## orthorhombic Al5 Co6 Si1 [Cmmm, no. 65]
DFT-r2SCAN results
log moment slope with log volume: 2.21
hydrostatic bulk modulus: 192 GPa

## monoclinic Au1 Sb1 Te1 [P2_1/c, no. 14]
r2SCAN+rVV10 results
volume: 29.2 Å³ per atom

## tetragonal Ca2NF (calcium nitride fluoride) [I4_1/amd, no. 141]
DFT-r2SCAN results
energy above hull: 0.0 meV/atom
cohesive energy: 4.72 eV/atom
density: 3.07 g/cm³

## tetragonal Eu2 Li1 Pd4 Si3 [P-4m2, no. 115]
DFT-r2SCAN results
magnetic moment: 0.00 μB per atom